Calculated properties

Boltzmann equation in r2SCAN gives tetragonal GaCd₂CuTe₄ (I4̄) (temperature: 300, grain: 20) an average κ_L at 300 K (BTE, r2SCAN) of 4.82 W/(m K), a worst-direction phonon thermal conductivity k_ph at 300 K (Boltzmann transport, r2SCAN) of 4.53 W/(m K), a lattice thermal conductivity anisotropy ratio κ_max/κ_min at 300 K (BTE, r2SCAN) of 1.09, an average relative linewidth ⟨Γ/ω⟩ at 300 K from the r2SCAN phonon Boltzmann equation of 1.69 %, an off-diagonal share of the lattice thermal conductivity at 300 K from r2SCAN Boltzmann transport of 1.95 % and a r²SCAN κ_l,avg at T = 300 K and grain size d = 20 nm of 1.2 W/(m K).
AMSET without the carriers' screening of phonons (r2SCAN's bands fitted to HSE06's, with spin-orbit coupling) predicts that AgMg2AlSe4 (I-42m) has an AMSET electron drift mobility at T = 600 K of 85 cm²/(V s), an AMSET-calculated power factor (PF) at 600 K, maximised over electron concentration of 3.7 μW/(cm K²), an n-type Seebeck coefficient S (10¹⁹ cm⁻³, 600 K, AMSET) of -187 uV/K, a peak n-type ZT at 600 K with an assumed lattice thermal conductivity of 0.19, an electron mobility μ_e at 600 K along the second-highest-mobility axis (AMSET) of 83 cm²/(V s) and a Fröhlich scattering rate for electrons in the pristine material at 600 K of 95.5 per ps.
r²SCAN gives hexagonal Al₃PdTa₂ (P6₃/mmc) a volumetric mass density of 9.88 g/cm³, a ΔE vs. competing phases of -49 meV/atom, a cohesive energy of the solid of 5.71 eV atom⁻¹ and a N(E_F) of 0.29 per eV per atom.
r²SCAN predicts that orthorhombic Al₄Dy₃ (Immm) has a bulk modulus B_0 of 71 GPa.
r²SCAN gives tetragonal FeTa₄Ge (P4/nbm) a volumetric mass density of 14.49 g/cm³, a ΔE vs. competing phases of -3 meV/atom, a cohesive energy of the solid of 6.98 eV atom⁻¹ and a N(E_F) of 0.63 per eV per atom.
r²SCAN gives monoclinic Bi₂Au₂Ba (P2₁/m) a theoretical bandgap energy of 0.00 eV.
r²SCAN gives hP16-tungsten triboride a transport spin polarization (negative if minority spins dominate) of 0.00 %, a smallest unscreened plasma frequency for any polarisation direction of 2.53 eV, an intraband plasma frequency maximised over crystal directions of 3.50 eV, a ρλ figure of merit of 41.1 10⁻¹⁶ Ω m², a ρλ along the best axis of 28.2 10⁻¹⁶ Ω m² and a highest ρλ among the transport axes of 53.3 10⁻¹⁶ Ω m².
linear response in r2SCAN predicts that orthorhombic Zn₄Pd₃ (Immm) has a r2SCAN electron-phonon coupling constant λ including any spin-orbit correction of 0.25.
r²SCAN predicts that BeCN2 (I-4m2) has a bulk modulus B_0 of 126 GPa.
r2SCAN+U+rVV10 predicts that rhombohedral MoCsBr₆ (R3̄m) has a volumetric mass density of 4.44 g/cm³ and a ΔE vs. competing phases of 116 meV/atom.
r2SCAN+rVV10 gives orthorhombic PtGeSe (Pca2₁) a G-modulus of 79 GPa and a Young's modulus E of 200 GPa.
r²SCAN predicts that orthorhombic ordered Mg₀.₇₅Zn₀.₂₅Se (Pmn2₁) has a mean atomic volume of 25.3 Å^3/atom.